Simulation summary

Within ωB97M-V/C-PCM//B3LYP-D4, the aqueous cleavage of the Si-H bond of SiH2(GeH3)-H (a cluster model of SiGe) by F⁻ (3 further explicit waters, etchant at 1 mol/L, associative path) (remark: this method missed its lab check) is found to have an activation free energy at 25 °C (largest rise from the reactants or any earlier minimum) of 112.5 kJ/mol and a lg(k/s⁻¹) per bond from Eyring theory at 25 °C and c(etchant) = 1 mol/L of -6.9.
Within ωB97M-V/C-PCM//B3LYP-D4, the scission of the Si-N bond of Si(NH2)3-NHSiF3 (a Si3N4 model cluster) by HF2⁻ in aqueous solution (3 extra explicit H2O, [etchant] = 1 M, associative pathway) (remark: this method missed its lab check; probably overstates the barrier, as another protonated group would leave first; ωB97M-V's Si-N barriers are far below those from measured etch rates) is found to have an activation free energy at 25 °C (largest rise from the reactants or any earlier minimum) of 82.6 kJ/mol and a lg(k/s⁻¹) per bond from Eyring theory at 25 °C and c(etchant) = 1 mol/L of -1.7.